With r2SCAN meta-GGA, we obtain for TiWB2(111) (Amm2, #38) a surface formation energy of 3.30 J m⁻².

Calculations on hexagonal tungsten carbide(11-20) with r2SCAN meta-GGA yield a surface formation energy of 4.04 J m⁻². Measurements on WC (P-6m2) find a mean surface energy of 2.8 J/m².

Calculations on CaPdSb(210) (Pnma, #62) with r2SCAN meta-GGA yield a surface formation energy of 0.80 J m⁻².

With r2SCAN+rVV10, we obtain for the (001) surface of post-perovskite MgGeO3 (Cmcm) a surface formation energy of 1.39 J m⁻².

With r2SCAN meta-GGA, we obtain for Rb16PbHg7F32(100) (P4/mmm, #123) a surface formation energy of 0.19 J m⁻².

With r2SCAN+rVV10, we obtain for SrAl5(30-31) (P6/mmm, #191) a surface formation energy of 1.00 J m⁻².

With r2SCAN meta-GGA, we obtain for Sr3Ga2O6(001) (P21, #4) a surface formation energy of 0.74 J m⁻².

Calculations on SrNi5P2(100) (Immm, #71) with r2SCAN meta-GGA yield a surface formation energy of 1.31 J m⁻².

Calculations on the (010) surface of Ca16FeSi7O32 (P1) with r2SCAN meta-GGA yield a surface formation energy of 0.94 J m⁻².

Calculations on Hf5ZrN6(010) (C2/m, #12) with r2SCAN meta-GGA yield a surface formation energy of 1.63 J m⁻².

Calculations on Sc5Pd2Ga5(011) (Immm, #71) with r2SCAN meta-GGA (remark: perhaps lowered by a distortion) yield a surface formation energy of 1.30 J m⁻².

Calculations on GdZn3(132) (Pnma, #62) with r2SCAN meta-GGA yield a surface formation energy of 1.29 J m⁻².

With r2SCAN meta-GGA, we obtain for Y11Ir4Tl9(130) (Cmmm, #65) a surface formation energy of 1.14 J m⁻².

With DFT (PBEsol), we obtain for Sc6Ru7Al16(100) (Fm-3m, #225) a surface formation energy of 1.97 J m⁻².

Calculations on Rh3Ir(211) (Pm-3m, #221) with r2SCAN meta-GGA yield a surface formation energy of 2.70 J m⁻².

With r2SCAN meta-GGA, we obtain for NaTaN2(10-1) (P2/c, #13) a surface formation energy of 0.93 J m⁻².

With r2SCAN meta-GGA, we obtain for Gd8Ga7BO24(11-1) (P-1, #2) (remark: perhaps lowered by a distortion) a surface formation energy of 1.09 J m⁻².

With r2SCAN meta-GGA, we obtain for the (010) surface of GdNi (Cmcm) a surface formation energy of 0.87 J m⁻².

With r2SCAN meta-GGA, we obtain for xenotime erbium phosphate(310) a surface formation energy of 1.00 J m⁻².

With r2SCAN+rVV10, we obtain for Ag2ZnGeTe4(123) (I-4, #82) (remark: may be polar) a surface formation energy of 0.49 J m⁻².

With r2SCAN meta-GGA, we obtain for ordered TiGe1.5Si0.5(102) (Pmma, #51) a surface formation energy of 1.25 J m⁻².

With r2SCAN meta-GGA, we obtain for the (11-21) surface of WC-type VN (P-6m2) a surface formation energy of 3.63 J m⁻².

With r2SCAN meta-GGA, we obtain for YMn15Ni16(100) (Fm-3m, #225) a surface formation energy of 1.98 J m⁻².

With r2SCAN meta-GGA, we obtain for Mn5Ga6(42-1) (C2/m, #12) a surface formation energy of 1.22 J m⁻².